First-principles data

compound & symmetry & method & result \\
\hline
monoclinic ordered NbS$_{2}$I$_{0.5}$Br$_{1.5}$ & Cm, No. 8 & r2SCAN+rVV10 & holes' distance to the next band at their edge 0.50 eV; electrons' least distance to the next band, among the states near their edge 0.23 eV; holes' least distance to the next band, among the states near their edge 0.39 eV; mean hole mass within the layers 0.55 mₑ \\
tetragonal CsAuI$_{3}$ & I4/mmm, No. 139 & DFT (r2SCAN) & holes' distance to the next band at their edge 0.39 eV \\
triclinic La$_{2}$Cd$_{3}$Sn$_{3}$O$_{12}$ & P$\bar{1}$, No. 2 & DFT (r2SCAN) & holes' distance to the next band at their edge 0.34 eV; electrons' least distance to the next band, among the states near their edge 2.42 eV; holes' least distance to the next band, among the states near their edge 0.25 eV; distance from the electrons' edge to the other spin's 0.00 eV; distance from the holes' edge to the other spin's 0.00 eV \\
Mg2NCl & R-3m & r2SCAN+rVV10 & holes' distance to the next band at their edge 0.00 eV; electrons' least distance to the next band, among the states near their edge 2.84 eV; holes' least distance to the next band, among the states near their edge 0.00 eV; limited density-of-states mass of the electrons 0.27 mₑ \\